Computed values

| crystal | symmetry | method | result |
|---|---|---|---|
| LuAsTe | P4/nmm, no. 129 | DFT (PBEsol) | computed band-gap energy 0.0 eV |
| InTe (indium monotelluride) | Fm-3m, no. 225 | r2SCAN meta-GGA | DOS near E_F (about ±0.2 eV) 0.480 states/eV per atom; average Fermi velocity 9.461 10⁵ m/s |